- monoclinic Y₂O₂(O₂) in P2₁/c, monoclinic: r2SCAN smallest cell that fits Si(111) within 2% 180 Å², strain at the best simple match to Si(111) 2.7 %